1. single Sn adatom on the Mo(100) surface: PBEsol distance to the closest Mo atom at the energetically most favorable site 2.79 Å, height above the topmost atom of the clean surface at the most stable adsorption site 1.59 Å, Bader charge at the preferred adsorption site -0.31 e, adatom local spin magnetic moment, magnitude, by Hirshfeld analysis at the energetically most favorable site 0.00 μB